Compound; Space group; Method; Result
ScHf2Al6; P6/mmm; DFT (r2SCAN); "states at Fermi level with spin-orbit coupling 0.33 per eV per atom; cohesive energy with spin-orbit coupling 4.61 eV/atom"
La2Pt4Sn3Bi; P-4m2, tetragonal; DFT (r2SCAN); states at Fermi level with spin-orbit coupling 0.58 per eV per atom
MnPa2SeS4; C2/m, monoclinic; DFT (r2SCAN); states at Fermi level with spin-orbit coupling 0.14 per eV per atom
ScPd6Sn; P4/mmm, tetragonal; DFT (r2SCAN); states at Fermi level with spin-orbit coupling 0.31 per eV per atom
Pt2AuIn; P4/mmm, tetragonal; DFT (r2SCAN); states at Fermi level with spin-orbit coupling 0.23 per eV per atom
Mn2H2I7; P1; r²SCAN+U+rVV10; states at Fermi level with spin-orbit coupling 0.31 per eV per atom
Zr3CoAl3Sn2; P-62m, hexagonal; DFT (r2SCAN); states at Fermi level with spin-orbit coupling 0.34 per eV per atom
K3CePa3Se8; R-3m, rhombohedral; r²SCAN+rVV10; states at Fermi level with spin-orbit coupling 0.61 per eV per atom
Pt2Cu2ZnGa2; C2/m, monoclinic; DFT (r2SCAN); states at Fermi level with spin-orbit coupling 0.21 per eV per atom
Ba2Te3; I41/amd, tetragonal; r²SCAN+rVV10; states at Fermi level with spin-orbit coupling 0.63 per eV per atom
CrPt5; Cmmm, orthorhombic; DFT (r2SCAN); "states at Fermi level with spin-orbit coupling 1.20 per eV per atom; cohesive energy with spin-orbit coupling 5.10 eV/atom"
CaPu2F7; R-3m, rhombohedral; DFT (r2SCAN); states at Fermi level with spin-orbit coupling 0.78 per eV per atom
Hf4MoPd; P4/mmm, tetragonal; DFT (r2SCAN); states at Fermi level with spin-orbit coupling 1.11 per eV per atom
RhPt2Zn5; I4/mmm, tetragonal; DFT (r2SCAN); "states at Fermi level with spin-orbit coupling 0.25 per eV per atom; cohesive energy with spin-orbit coupling 3.33 eV/atom"
Rb4PaNp3S8; R-3m, rhombohedral; r²SCAN+rVV10; states at Fermi level with spin-orbit coupling 0.46 per eV per atom
U3VSb5; P63/mcm, hexagonal; DFT (r2SCAN); states at Fermi level with spin-orbit coupling 0.62 per eV per atom